{"formula": "Cs4Rb4Te3Se", "sg": "I4mm", "xc": "PBEsol", "volume [Å³ per atom]": 50.9}
{"formula": "WTi₂Hf₃", "sg": "Cmmm", "xc": "PBEsol", "theoretical band gap [eV]": 0.00}
{"formula": "PtIrLaSi₂", "sg": "P4/nmm", "case": "(100) surface plane, 6.3 Å thin film", "xc": "PET-OMAD-S (machine-learned potential)", "surface energy [J/m²]": 1.50}
{"formula": "Ba2PtInO6", "sg": "Fm-3m", "case": "C substituting for O, 1 in 24", "xc": "MACE-MPA-0 (machine-learned potential)", "substitution energy [eV]": 5.04}
{"formula": "PdCuAl2", "sg": "P4/mmm", "case": "Pt substituting for Cu, 1 in 8", "xc": "GAM", "density of states within about 0.4 eV of the Fermi level [states/eV per atom]": 0.217}
{"formula": "GaAuCr₄C₂", "sg": "P6̄m2", "case": "(112̄0) surface plane, 5.7 Å thin film", "xc": "r2SCAN", "density of states within about 0.2 eV of the Fermi level [states/eV per atom]": 0.458, "spin polarisation near the Fermi level [%]": 42.57, "largest spin moment on one atom [μB]": 2.878}
{"formula": "zircon-type VYbO₄", "case": "Ti_{Yb}, substituted fraction x = 1/6", "xc": "HSE06", "largest spin moment on one atom [μB]": 0.988}
{"formula": "GaPtSr", "sg": "P6̄m2", "case": "(112̄0) surface plane, 8.6 Å thin film", "xc": "r2SCAN", "mean distance to the nearest neighbour [Å]": 2.680, "distance between the film's outermost nuclei [Å]": 6.624, "shortest distance between two atoms [Å]": 2.412}
{"formula": "Al₉Cu₄Ni₂", "sg": "P3̄m1", "case": "neutral V_{Cu} (next to 8 Al and 3 Cu), 45-atom supercell, referenced to the pure elements", "xc": "r2SCAN", "formation energy [eV]": 0.77}
{"formula": "Pd₇ScGe₂", "sg": "I4/mmm", "case": "(100) surface plane, 8.0 Å thin film", "xc": "optPBE-vdW", "density of states within about 0.2 eV of the Fermi level [states/eV per atom]": 0.398}
{"formula": "GaYN₂", "sg": "P3m1", "xc": "TM", "remark": "doubtful", "hole mass (harmonic mean over directions) [m_e]": 1.723}
{"formula": "In₂Zr₈C₃N₃", "sg": "P3̄m1", "case": "neutral V_{Zr} (next to 6 N), 48 atoms per supercell", "xc": "HISS", "density of states within about 0.4 eV of the Fermi level [states/eV per atom]": 0.243}
{"formula": "Ca₂SrBaSb₂O", "sg": "I4mm", "xc": "LDA", "remark": "doubtful: it includes the strain energy of another functional's geometry", "formation energy [eV per atom]": -1.81}
{"formula": "WNb₄TiC₄", "sg": "P1̄", "case": "Mg_{Ti}, substituted fraction x = 1/4", "xc": "r2SCAN+SOC", "density of states within about 0.4 eV of the Fermi level [states/eV per atom]": 0.354}
{"formula": "AlGa₂ScO₆", "sg": "C2/c", "xc": "HSE06", "theoretical band gap [eV]": 5.01}
{"formula": "Pd₂Mg", "sg": "Pnma", "case": "(010) surface plane, 8.2 Å thin film", "xc": "r2SCAN", "density of states within about 0.2 eV of the Fermi level [states/eV per atom]": 0.280}
{"formula": "Zn₃Cd₂SSe₄", "sg": "R3m", "case": "In_{Cd} (next to 3 S and 1 Se), substituted fraction x = 1/8", "xc": "LDA", "remark": "doubtful: it includes the strain energy of another functional's geometry", "substitution energy [eV]": 0.89}
{"formula": "ZnAu₄Sr₂Si₃", "sg": "P4̄m2", "case": "neutral Si_{Au} (site 1 of 3), 30 atoms per supercell", "xc": "HSE06", "density of states within about 0.4 eV of the Fermi level [states/eV per atom]": 0.327}
{"formula": "SrClBr", "sg": "P4/nmm", "case": "neutral V_{Cl}, 24-atom supercell, referenced to the pure elements", "xc": "HSE06", "remark": "doubtful: it includes the strain energy of another functional's geometry", "formation energy [eV]": 4.60}
{"formula": "VCs₃O₂S₂", "sg": "Imm2", "case": "(100) surface plane, 9.8 Å thin film", "xc": "HISS", "remark": "doubtful: it includes the strain energy of another functional's geometry", "surface energy [J/m²]": 0.13}
{"formula": "RhMgSr₂O₆", "sg": "I4/m", "xc": "MACE-MPA-0 (machine-learned potential)", "remark": "not the ground state", "lowest optical phonon at the zone centre (negative if imaginary) [cm⁻¹]": 25.19}
{"formula": "inverse Heusler CoFe₂Si", "xc": "WC", "density of states within about 0.4 eV of the Fermi level [states/eV per atom]": 0.594, "spin polarisation near the Fermi level [%]": 3.70, "largest spin moment on one atom [μB]": 2.544}
{"formula": "MgLuScB6", "sg": "P-6m2", "xc": "HSE06", "volume [Å³ per atom]": 10.3}
{"formula": "Ti₄MgCa₃O₁₂", "sg": "Pm", "xc": "HSE06", "theoretical band gap [eV]": 4.04}